At the r²SCAN level, ScRu2P2 (space group I4/mmm) shows a P–P nearest-neighbor distance of 2.25 angstrom, a shortest Ru–P bond length of 2.32 angstrom and a shortest Sc–P bond length of 3.04 angstrom.
According to r²SCAN, Zn10Mg2Ca (space group Fmmm) has an atomic volume of 16.6 Å³/atom.
At the r²SCAN+rVV10 level, C7H6N2S (space group P21/m) shows a per-atom electron population of the occupied C(2p) states of 2.7, a centroid of the occupied C 2p PDOS (E_VBM = 0) of -5.17 eV, a per-atom electron population of the occupied H(1s) states of 0.6, a centroid of the occupied H 1s PDOS (E_VBM = 0) of -6.52 eV, a per-atom electron population of the occupied N(2p) states of 3.5 and a centroid of the occupied N 2p PDOS (E_VBM = 0) of -6.53 eV.
At the r²SCAN level, CoMnYSi2 (space group I-4m2) shows an Y 4d projected DOS at the Fermi level (states/eV per Y atom) of 0.41, a Mn 3d projected DOS at the Fermi level (states/eV per Mn atom) of 0.54, a Co 3d projected DOS at the Fermi level (states/eV per Co atom) of 1.04 and a Si 3p projected DOS at the Fermi level (states/eV per Si atom) of 0.24.
According to r²SCAN, InPt8Y3 (space group R3m) has an avg. Bader vol. (Y) of 14.5 Å^3, an avg. Bader vol. (Pt) of 20.0 Å^3 and an avg. Bader vol. (In) of 18.6 Å^3.
According to r²SCAN, Bi2CuTi6 (space group P-62m) (remark: With all its spins parallel, the crystal lies 7.7 meV per spin above this order in r2SCAN, which is far less than in the model. So its spins don't follow the model, and none of these values can be relied on) has a θCW of -146 K.
At the r²SCAN level, Pt9WMg2 (space group P4/mmm) shows an E_f of -0.53 eV per atom.
At the r²SCAN+rVV10 level, ScLa3Se6 (space group Pnnm) shows a shortest Sc–Se bond length of 2.59 angstrom and a shortest La–Se bond length of 2.95 angstrom.
According to r²SCAN+U shifted to the HSE06 gap, NiCuF4 (space group Cmmm) has a photon energy at which the direct absorption coefficient reaches 1 μm⁻¹ of 3.91 eV, a calculated absorption edge offset above Eg of 0.24 eV, a photon energy at which the direct absorption coefficient reaches 10 μm⁻¹ of 4.45 eV, a direct contribution to the absorption coefficient at 589 nm of 0.00 per μm and a η_max of an ideal 0.5 μm thick solar cell (direct transitions only) of 0.2 %.
At the HSE06 level, ZnAgSrF6 (space group C2/c) shows a calculated min. direct gap of 2.96 eV.
According to r²SCAN+rVV10, C5H13N3O3 (space group P-1) has a shortest H–N bond length of 1.02 angstrom, a shortest C–H bond length of 1.09 angstrom, a shortest O–N bond length of 1.24 angstrom and a shortest C–N bond length of 1.31 angstrom.
According to r²SCAN, InAu6CuBa2 (space group C2/m) has a per-atom electron population of the occupied In(5s) states of 1.4, an In 5s-band center vs. EF (occupied states) of -6.17 eV, a per-atom electron population of the occupied In(5p) states of 2.7 and an In 5p-band center vs. EF (occupied states) of -3.04 eV.
According to r²SCAN+rVV10, MgAg6Br8 (space group Fm-3m) has an avg. Bader vol. (Ag) of 19.7 Å^3, an avg. Bader vol. (Mg) of 6.1 Å^3 and an avg. Bader vol. (Br) of 30.6 Å^3.
According to r²SCAN, InGeIrO6 (space group P-31c) has a net spin moment of 0.00 μB/atom.
According to r²SCAN+U, Ba2FeAs2O6 (space group C2/m) has a band gap pressure coefficient of -85.9 meV/GPa, a calculated band gap volume deformation potential of 2.87 eV, a calculated dE_g^dir/d ln V of 2.83 eV, a relative change in magnetic moment per unit volumetric strain, (dM/M)/(dV/V) of -0.01 and a bulk modulus of elasticity of 33.4 GPa.
At the r²SCAN level, ordered SrAg2Ga1.5Al0.5 (space group P-4m2) shows a per-atom electron population of the occupied Al(3p) states of 2.4 and an Al 3p-band center vs. EF (occupied states) of -2.56 eV.
At the r²SCAN+U+rVV10 level, FeC4O4Br2 (space group C2) shows a shortest C–O bond length of 1.13 angstrom, a shortest Fe–C bond length of 1.81 angstrom and a shortest Fe–Br bond length of 2.47 angstrom.
According to r²SCAN, PuSe2 (space group P4/nmm) has an atomic volume of 23.9 Å³/atom.
At the r²SCAN+rVV10 level, GeClF3 (space group P21) shows a me* (3° from a*) of 0.59 mₑ, a conduction-band effective mass along b of 0.77 mₑ and an electron mass 3° off the c-axis of 0.91 mₑ.
At the r²SCAN+rVV10 level, InBiS3 (space group Pnma) shows an In quadrupolar coupling constant CQ (absolute value) of 111 MHz and a highest NQR transition frequency for In of 17.6 MHz.
At the r²SCAN level, HoPd2Si2 (space group I4/mmm) shows a Si–Si nearest-neighbor distance of 2.31 angstrom, a shortest Pd–Si bond length of 2.45 angstrom and a shortest Ho–Si bond length of 3.13 angstrom.
At the r²SCAN+U level, NpCrF6 (space group R-3) shows a saturation magnetization of 0.68 T.
At the r²SCAN level, Zn2AgCa5 (space group I4/mcm) shows a C_abs/V of a small sphere in water (400–700 nm) of 62 μm²/μm³ and a C_abs/V of a small sphere in water (700–1350 nm) of 4.6 μm²/μm³.
At the r²SCAN level, Fe3CrTi4 (space group P4/mmm) shows a B0 of 178 GPa.